Computed values

DFT (r2SCAN) gives tetragonal Mg2TiO4(001) surface (a half-occupied layer of Mg termination above O) an average surface formation energy of 1.20 J/m^2, an ESS − EV (filled surface states) of 0.35 eV and a mean tensile surface stress τ (in-plane average) of 1.4 N/m. r²SCAN+rVV10 predicts that triclinic BaAg2SnTeSe3(-111) surface [P1] (Se termination above Se and AgSn and, on the other side, TeSe termination above BaAg) has an average surface formation energy of 0.46 J/m^2 and a mean tensile surface stress τ (in-plane average) of 1.2 N/m. DFT (r2SCAN) gives hexagonal FeCoAs(11-21) surface [P-62m] (2 As termination above 2 Fe and, on the other side, CoAs termination above Fe) an average surface formation energy of 1.10 J/m^2 and a mean tensile surface stress τ (in-plane average) of 2.5 N/m. DFT (r2SCAN) predicts that the (101) surface of MnAu4 [I4/m] (ending in Au over Au, Au and Mn and, on the other side, ending in Au over Mn) has an average surface formation energy of 1.25 J/m^2 and a mean tensile surface stress τ (in-plane average) of 1.2 N/m. DFT (r2SCAN) predicts that monoclinic Cu2CdSnSe3S(001) surface [Cm] (a half-occupied layer of Cu termination above 2 Se and, on the other side, a half-occupied layer of Cu termination above SeS) has an average surface formation energy of 0.28 J/m^2 and a mean tensile surface stress τ (in-plane average) of 0.0 N/m. DFT (r2SCAN) predicts that monoclinic ZrTi4N(20-1) surface [C2/c] (N termination above ZrTi4 and, on the other side, ZrTi4 termination above N) has an average surface formation energy of 2.32 J/m^2 and a mean tensile surface stress τ (in-plane average) of 0.9 N/m. DFT (r2SCAN) gives orthorhombic TiGeO4(110) surface [Cmmm] (O termination above Ge and, on the other side, O termination above Ti) an average surface formation energy of 1.05 J/m^2 and a mean tensile surface stress τ (in-plane average) of 1.0 N/m. DFT (r2SCAN) gives the (100) surface of B2 TiRh [Pm-3m] (ending in Ti over Rh and, on the other side, ending in Rh over Ti) an average surface formation energy of 2.37 J/m^2 and a mean tensile surface stress τ (in-plane average) of 1.0 N/m. DFT (r2SCAN) gives tetragonal Sc2Ni2Sn(110) surface [P4/mbm] (Sc termination above 2 Sn and, on the other side, Ni termination above Sc2Ni2) an average surface formation energy of 1.60 J/m^2 and a mean tensile surface stress τ (in-plane average) of 1.2 N/m. DFT (r2SCAN) gives monoclinic Gd2Mo2C3(100) surface [C2/m] (C termination above Gd and, on the other side, Gd termination above Mo) an average surface formation energy of 2.21 J/m^2 and a mean tensile surface stress τ (in-plane average) of 0.3 N/m. DFT (r2SCAN) gives tetragonal Rb2In3(110) surface [I4/mmm] (Rb termination above In and, on the other side, In termination above RbIn) an average surface formation energy of 0.39 J/m^2 and a mean tensile surface stress τ (in-plane average) of 0.7 N/m. DFT (r2SCAN) predicts that tetragonal Zr2NbZn(001) surface [P4/mmm] (Zn termination above Zr and, on the other side, Zr termination above Nb) has an average surface formation energy of 1.57 J/m^2 and a mean tensile surface stress τ (in-plane average) of 1.1 N/m. DFT (r2SCAN) gives orthorhombic AgGaSeS(011) surface [I2_12_12_1] (Ag termination above Se and, on the other side, S termination above Ga) an average surface formation energy of 0.39 J/m^2 and a mean tensile surface stress τ (in-plane average) of 0.0 N/m. DFT (r2SCAN) gives orthorhombic Pt2AuZn4(001) surface [Cmmm] (AuZn2 termination above Pt2Zn2 and, on the other side, Pt2Zn2 termination above AuZn2) an average surface formation energy of 1.09 J/m^2 and a mean tensile surface stress τ (in-plane average) of 2.5 N/m. DFT (r2SCAN) gives the (10-10) surface of LaRh3Si2 [P6/mmm] (ending in Si over 2 Rh and, on the other side, ending in LaRh over Si) an average surface formation energy of 1.98 J/m^2 and a mean tensile surface stress τ (in-plane average) of 1.7 N/m. DFT (r2SCAN) gives hexagonal V4GaAlN2(10-11) surface [P-6m2] (Ga termination above V and N and, on the other side, V termination above N) an average surface formation energy of 1.92 J/m^2 and a mean tensile surface stress τ (in-plane average) of 1.4 N/m. DFT (r2SCAN) gives monoclinic Sr3Ga3Al(001) surface [C2/m] (Sr termination above Al and, on the other side, SrGa termination above SrGa, SrGa and SrGa) an average surface formation energy of 0.69 J/m^2 and a mean tensile surface stress τ (in-plane average) of 0.9 N/m. DFT (r2SCAN) predicts that filled skutterudite NdFe4Sb12(110) surface (2 Sb termination above Fe2Sb2 and, on the other side, Sb termination above 2 Sb) has an average surface formation energy of 0.80 J/m^2 and a mean tensile surface stress τ (in-plane average) of 0.1 N/m. DFT (r2SCAN) predicts that orthorhombic CuHg2InS4(100) surface [Pmn2_1] (CuInS2 termination above S and, on the other side, S termination above 2 Hg) has an average surface formation energy of 0.34 J/m^2 and a mean tensile surface stress τ (in-plane average) of 0.0 N/m. DFT (r2SCAN) predicts that the (100) surface of Sr6TaO8 [Fm-3m] (ending in O over Sr4O2 and, on the other side, ending in Sr2TaO4 over O) has an average surface formation energy of 0.55 J/m^2 and a mean tensile surface stress τ (in-plane average) of 2.3 N/m. DFT (r2SCAN) gives trigonal Ti3CrC2As2(0001) surface [P3m1] (As termination above Ti and, on the other side, Cr termination above C) an average surface formation energy of 1.71 J/m^2 and a mean tensile surface stress τ (in-plane average) of 2.2 N/m. DFT (r2SCAN) predicts that the (10-10) surface of BaFe2Al9 [P6/mmm] (ending in BaAl over 2 Al and, on the other side, ending in 2 Al over Fe) has an average surface formation energy of 1.29 J/m^2 and a mean tensile surface stress τ (in-plane average) of 0.6 N/m. DFT (r2SCAN) gives the (0001) surface of Zr2TlC [P63/mmc] (ending in Zr over C and, on the other side, ending in Tl over Zr) an average surface formation energy of 1.68 J/m^2 and a mean tensile surface stress τ (in-plane average) of 2.3 N/m. DFT (r2SCAN) predicts that monoclinic Ni3PdSi4(100) surface [P2_1/m] (a half-occupied layer of Si termination above Si and Si and, on the other side, a half-occupied layer of Si termination above Si, Ni2Pd2, Si, Si and 2 Si) has an average surface formation energy of 2.07 J/m^2 and a mean tensile surface stress τ (in-plane average) of 2.1 N/m. r²SCAN+rVV10 gives tetragonal Sc5Bi4Te(100) surface [I4/m] (ScTe termination above ScBi and, on the other side, ScBi termination above ScBi, ScBi and ScBi) an average surface formation energy of 0.84 J/m^2 and a mean tensile surface stress τ (in-plane average) of 0.9 N/m. DFT (r2SCAN) gives triclinic ZnVSF5(001) surface [P-1] (Zn termination above 2 F and, on the other side, S termination above S) an average surface formation energy of 0.25 J/m^2 and a mean tensile surface stress τ (in-plane average) of -0.7 N/m. DFT (r2SCAN) gives CsCl-type PdAl(111) surface (Pd termination above Al and, on the other side, Al termination above Pd) an average surface formation energy of 1.63 J/m^2 and a mean tensile surface stress τ (in-plane average) of 2.3 N/m. r²SCAN+rVV10 predicts that tetragonal La4SnBi2(001) surface [I-42d] (2 La termination above Sn and, on the other side, 2 Bi termination above 2 La) has an average surface formation energy of 0.99 J/m^2 and a mean tensile surface stress τ (in-plane average) of 0.5 N/m. DFT (r2SCAN) predicts that triclinic ordered Hf0.25Zr0.75O2(-111) surface [P1] (a half-occupied layer of O termination above O and O and, on the other side, a half-occupied layer of O termination above 2 O) has an average surface formation energy of 1.35 J/m^2 and a mean tensile surface stress τ (in-plane average) of 4.2 N/m. DFT (r2SCAN) predicts that the (011) surface of CoRh4Ga3 [Pmmm] (ending in RhGa over RhGa and RhGa and, on the other side, ending in CoRh over RhGa) has an average surface formation energy of 2.11 J/m^2 and a mean tensile surface stress τ (in-plane average) of 1.6 N/m. DFT (r2SCAN) gives the (10-10) surface of La2In [P-6m2] (ending in 2 La over LaIn and, on the other side, ending in LaIn over LaIn) an average surface formation energy of 0.91 J/m^2 and a mean tensile surface stress τ (in-plane average) of 0.6 N/m. r²SCAN+rVV10 predicts that triclinic BaAg2VSe3S(01-1) surface [P1] (Ba termination above Se and, on the other side, Se termination above Ag and Se) has an average surface formation energy of 0.58 J/m^2 and a mean tensile surface stress τ (in-plane average) of 0.5 N/m.